Calculated properties

formula  space group  case  theory  remark  result
clean (-111)-oriented monoclinic HfO2 surface  -  N atom (in C6H18N3Zr; bonded to 2 C and Zr, and to Hf of the surface; one of 2 alike) of the adsorbed product of the step Zr(NMe2)4 → Zr(NMe2)3* + NMe2*, coverage 0.76 per nm²  r2SCAN ΔSCF on r2SCAN+rVV10 geometries  not checked against measurements; the product may have lower forms  core-level N 1s binding-energy shift (relative to N bonded to 2 C and Zr in gaseous Zr(NMe2)4) 0.45 eV; initial-state part of the N 1s shift (relative to N bonded to 2 C and Zr in gaseous Zr(NMe2)4) 1.38 eV; final-state (screening) part of the N 1s shift (relative to N bonded to 2 C and Zr in gaseous Zr(NMe2)4) -0.93 eV
hydroxyl-covered anatase TiO2(001) with a terminal OH density of 4.7 × 10¹⁴ cm⁻²  -  N atom (bonded to 3 C, and to Ti of the surface) of intact adsorbed NEt3, coverage 0.78 per nm²  HSE06 ΔSCF on r2SCAN+rVV10 geometries  not checked against measurements; the real surface's full reconstruction is left out; at best metastable, as a reacted form is lower  core-level N 1s binding-energy shift (relative to N bonded to 3 C in gaseous NEt3) 0.45 eV
bare Cu(111)  -  N atom (bonded to 2 C and Sb) of intact adsorbed Sb(NMe2)3, coverage 1.14 per nm²  r2SCAN ΔSCF on r2SCAN+rVV10 geometries  not checked against measurements  core-level N 1s binding-energy shift (relative to N bonded to 2 C and Sb in gaseous Sb(NMe2)3, after adding the adsorbate-free surface's work function) -0.94 eV; initial-state part of the N 1s shift (relative to N bonded to 2 C and Sb in gaseous Sb(NMe2)3, after adding the adsorbate-free surface's work function) 0.94 eV; final-state (screening) part of the N 1s shift (relative to N bonded to 2 C and Sb in gaseous Sb(NMe2)3, after adding the adsorbate-free surface's work function) -1.88 eV
Al2SiO5 on (0001) GaN  -  N atom (bonded to 3 Ga at 1.85 to 1.86 Å; 0.0 Å from the defect's centre; 1.1 Å into the GaN from the interface at the N face (000-1) of GaN) at an N dangling bond (backed by three Ga) (charge -1; 1.1 Å into the GaN from the interface at the N face (000-1) of GaN) in a stack  HSE06 ΔSCF  atoms' shifts narrowly missed their lab check; one small model of the interface  core-level N 1s binding-energy shift (relative to the mean line inside the GaN without the defect) -1.73 eV
AlN(0001), with three F for every four top Al atoms  -  N atom (bonded to 2 C and Hf, and to Al of the surface; one of 2 alike) of intact adsorbed Hf(NMe2)4, coverage 1.00 per nm²  PBEsol ΔSCF on r2SCAN+rVV10 geometries  not checked against measurements; the slab has an unscreened polarization field; partly dissociated, with a bond stretched by over 18%; a bond of the surface opens  core-level N 1s binding-energy shift (relative to N bonded to 2 C and Hf in gaseous Hf(NMe2)4) 1.61 eV
SiO2 (amorphous, 4.1 surface F per nm²)  -  N atom (bonded to 3 H, and to Si of the surface; donating an H bond to F) of intact adsorbed NH3, coverage 0.69 per nm²  r2SCAN ΔSCF on r2SCAN+rVV10 geometries  not checked against measurements; one small patch, and a learned potential made the glass; the surface is metastable, as it has a lower form  core-level N 1s binding-energy shift (relative to N bonded to 3 H in gaseous NH3) 1.87 eV; initial-state part of the N 1s shift (relative to N bonded to 3 H in gaseous NH3) 3.05 eV; final-state (screening) part of the N 1s shift (relative to N bonded to 3 H in gaseous NH3) -1.18 eV
β-Si3N4  -  Si–Si defect pair (Si_N–Si_N), charge -2, on the N site with 3 Si at 1.73 to 1.74 Å, atom: N with 3 Si at 1.71 to 1.77 Å, 2.9 Å from the defect  PBEsol ΔSCF on r2SCAN geometries  such values missed their lab check  core-level N 1s binding-energy shift (relative to the same site in the perfect crystal) -1.79 eV; core-level N 1s binding-energy shift (relative to the mean over N's sites in the perfect crystal) -1.69 eV
amorphous Al2O3 surface with OH at an areal density of 7.2 nm⁻²  -  N atom (bonded to 2 C and Hf, and to Al of the surface) of intact adsorbed Hf(NEtMe)4, coverage 0.45 per nm²  PBEsol ΔSCF on r2SCAN+rVV10 geometries  not checked against measurements; one small patch, and a learned potential made the glass; the surface is metastable, as it has a lower form; at best metastable, as a reacted form is lower  core-level N 1s binding-energy shift (relative to N bonded to 2 C and Hf in gaseous Hf(NEtMe)4) 0.48 eV
wurtzite GaN  P63mc  Ca on Ga's site next to interstitial Ga, charge 0, atom: N with 3 Ga at 1.89 Å and 1 Ca at 2.21 Å, 2.2 Å from the defect  HSE06 ΔSCF on r2SCAN geometries  such values missed their lab check  core-level N 1s binding-energy shift (relative to the perfect crystal) -0.94 eV
coherently strained Al0.25Ga0.75N on GaN(0001)  -  N atom (bonded to 4 Ga at 1.91 to 1.96 Å; 3.2 Å from the defect's centre; 1.6 Å into the GaN from the interface at the Ga face (0001) of GaN) at an N vacancy with added O (charge +1; 1.6 Å into the GaN from the interface at the Ga face (0001) of GaN) in a stack  PBEsol ΔSCF on HSE06 geometries  atoms' shifts narrowly missed their lab check; one small model of the interface; the alloy is an ordered stand-in  core-level N 1s binding-energy shift (relative to the same atom without the defect) 0.43 eV; initial-state part of the N 1s shift (relative to the same atom without the defect) 0.42 eV; final-state (screening) part of the N 1s shift (relative to the same atom without the defect) 0.01 eV
hydroxylated wurtzite ZnO(0001) (5.6 bridging OH/nm²)  -  N atom (in C5H13InNO; bonded to 3 C) of the adsorbed product of the step O-InMe(dmp)* + H2O → O-In(OH)(dmp)* + CH4 (earlier: InMe2(dmp) binds at O-H and loses Me as CH4; dmp = 3-dimethylaminopropyl), coverage 0.92 per nm²  PBEsol ΔSCF on r2SCAN+rVV10 geometries  not checked against measurements; the slab has an unscreened polarization field; the product may have lower forms  core-level N 1s binding-energy shift (relative to N bonded to 3 C and In in gaseous InMe2(dmp)) -2.36 eV
bare Pt(111)  -  N atom (in N2; bonded to N, and to Pt of the surface) of reacted N2O (split into N2 (on Pt) and O (on Pt)), coverage 0.94 per nm²  RPBE ΔSCF on r2SCAN+rVV10 geometries  not checked against measurements; other products may be lower  core-level N 1s binding-energy shift (relative to N bonded to N in gaseous N2O, after adding the adsorbate-free surface's work function) -2.17 eV